Computed values

[DFT-PBE] NaTaOH3 [P-1]: near-Fermi-level density of states (DOS, window half-width ≈ 0.4 eV) = 0.124 states/eV per atom
[DFT-PBEsol] ZrTi5N6 [C2/m], +1.5% [100] uniaxial strain: near-Fermi-level density of states (DOS, window half-width ≈ 0.4 eV) = 0.412 states/eV per atom, energy difference ΔE with respect to the unstrained lattice = 2.791 meV atom⁻¹, uniaxial tensile stress (negative in compression) = 6.208 GPa
[vdW-DF] B3N2P [P-6m2]: near-Fermi-level density of states (DOS, window half-width ≈ 0.4 eV) = 0.192 states/eV per atom
[DFT-PBEsol] Os3NiSb3As5 [Pm], same cell size and shape as Fe3NiSb3As5 (remark: doubtful: the average over energy may be far from the value at the Fermi level itself, and can even change the other way): near-Fermi-level density of states (DOS, window half-width ≈ 0.4 eV) = 0.248 states/eV per atom
[DFT (LDA)] TaW2MoS8 [Pmm2], shear strain of +2.25% between the [100] and [001] directions: near-Fermi-level density of states (DOS, window half-width ≈ 0.4 eV) = 0.216 states/eV per atom
[vdW-DF] Pd2PSb2Cl [P21]: near-Fermi-level density of states (DOS, window half-width ≈ 0.4 eV) = 0.333 states/eV per atom
[DFT-PBEsol] WMoGeSi3 [Pm]: near-Fermi-level density of states (DOS, window half-width ≈ 0.4 eV) = 0.154 states/eV per atom
[TPSS] HFeO2 [Pnma]: near-Fermi-level density of states (DOS, window half-width ≈ 0.4 eV) = 0.351 states/eV per atom, DOS spin polarization near EF = -94.01 %, maximum local spin moment = 0.926 Bohr magnetons [measured: HFeO2 (α (goethite), Pnma): ordered moment = 4 μB (for Fe)]
[DFT (LDA)] NbW3S8 [Pmm2], +2.4% [001] uniaxial strain: near-Fermi-level density of states (DOS, window half-width ≈ 0.4 eV) = 0.227 states/eV per atom
[DFT (LDA)] Ir5Sn7 [I4mm], +1.5% uniaxial strain along [001] (remark: doubtful): near-Fermi-level density of states (DOS, window half-width ≈ 0.4 eV) = 0.381 states/eV per atom
[DFT-PBEsol] Ag5In3Sb4 [Pmm2], biaxial ε∥ = -0.8%, (001) plane: near-Fermi-level density of states (DOS, window half-width ≈ 0.4 eV) = 0.380 states/eV per atom, energy difference ΔE with respect to the unstrained lattice = 0.862 meV atom⁻¹, average in-plane stress (tensile positive) = -0.632 GPa
[DFT-r2SCAN] TiNb2Mo3N6 [P3m1]: near-Fermi-level density of states (DOS, window half-width ≈ 0.4 eV) = 0.426 states/eV per atom
[PBE+D3(BJ)] elemental bismuth-I (remark: doubtful): near-Fermi-level density of states (DOS, window half-width ≈ 0.4 eV) = 0.193 states/eV per atom
[DFT (LDA)] Sn2Cu5Te7 [C2], -3% [001] uniaxial strain: near-Fermi-level density of states (DOS, window half-width ≈ 0.4 eV) = 0.272 states/eV per atom
[DFT (LDA)] WMo2SnSe8 [P-6m2]: near-Fermi-level density of states (DOS, window half-width ≈ 0.4 eV) = 0.189 states/eV per atom
[RPBE] Hf4Zr2C3N3 [Cm], (010) in-plane biaxial strain of +2.4%, no out-of-plane cell relaxation: near-Fermi-level density of states (DOS, window half-width ≈ 0.4 eV) = 0.237 states/eV per atom
[DFT-r2SCAN] HfNbN2 [C2/m]: near-Fermi-level density of states (DOS, window half-width ≈ 0.4 eV) = 0.317 states/eV per atom, energy relative to the C2/m ordering = 41.87 meV atom⁻¹
[DFT-PBEsol] NbTi3O8 [C222] (remark: doubtful): near-Fermi-level density of states (DOS, window half-width ≈ 0.4 eV) = 0.351 states/eV per atom
[DFT-PBE] VW2MoSi8 [P2/m], biaxial ε∥ = -1%, (010) plane: near-Fermi-level density of states (DOS, window half-width ≈ 0.4 eV) = 0.253 states/eV per atom, energy difference ΔE with respect to the unstrained lattice = 4.728 meV atom⁻¹, average in-plane stress (tensile positive) = -5.659 GPa
[DFT-PBE] WVO4 [P21/c], AFM, alternating (001) planes: near-Fermi-level density of states (DOS, window half-width ≈ 0.4 eV) = 0.593 states/eV per atom, maximum local spin moment = 1.185 Bohr magnetons, energy relative to the ferromagnetically initialized configuration = 23.71 meV per V atom
[SCAN] NbMoN2 [P3m1], same cell size and shape as HfMoN2: near-Fermi-level density of states (DOS, window half-width ≈ 0.4 eV) = 0.403 states/eV per atom
[DFT (LDA)] PtHgIn [R3m]: near-Fermi-level density of states (DOS, window half-width ≈ 0.4 eV) = 0.412 states/eV per atom
[vdW-DF2] RuTa3O8 [R-3], same cell size and shape as RuIr3O8 (remark: doubtful: the average over energy may be far from the value at the Fermi level itself, and can even change the other way): near-Fermi-level density of states (DOS, window half-width ≈ 0.4 eV) = 0.407 states/eV per atom
[DFT-PBEsol] ScTaC2 [R-3m]: near-Fermi-level density of states (DOS, window half-width ≈ 0.4 eV) = 0.159 states/eV per atom
[DFT-PBE] Si2GeSn [Cm]: near-Fermi-level density of states (DOS, window half-width ≈ 0.4 eV) = 0.088 states/eV per atom
[optB88-vdW] IrCo [R-3m], +2.4% [0001] uniaxial strain, lateral dimensions fixed: near-Fermi-level density of states (DOS, window half-width ≈ 0.4 eV) = 1.326 states/eV per atom, maximum local spin moment = 1.448 Bohr magnetons
[PBE+D3(BJ)] Li2Zn2GaSb [Pm], biaxial ε∥ = -3.6%, (001) plane: near-Fermi-level density of states (DOS, window half-width ≈ 0.4 eV) = 0.157 states/eV per atom
[DFT-PBE] Hf2ZrNbO8 [Pmm2], (001) in-plane biaxial strain of +1.5%, no out-of-plane cell relaxation (remark: doubtful): near-Fermi-level density of states (DOS, window half-width ≈ 0.4 eV) = 0.254 states/eV per atom
[DFT (LDA)] Co3Pt3Al2 [Fmmm], spin polarization neglected: near-Fermi-level density of states (DOS, window half-width ≈ 0.4 eV) = 1.314 states/eV per atom
[DFT (LDA)] CrTiCN [Pmmm], shear strain of +4.5% between the [010] and [001] directions: near-Fermi-level density of states (DOS, window half-width ≈ 0.4 eV) = 0.373 states/eV per atom, maximum local spin moment = 1.840 Bohr magnetons
[DFT-r2SCAN] Ga3N2P [P63mc], at p = 6 GPa: near-Fermi-level density of states (DOS, window half-width ≈ 0.4 eV) = 0.048 states/eV per atom
[DFT-PBE] Mn7PtPd6 [P4/mmm]: near-Fermi-level density of states (DOS, window half-width ≈ 0.4 eV) = 0.483 states/eV per atom, DOS spin polarization near EF = -30.63 %, maximum local spin moment = 3.924 Bohr magnetons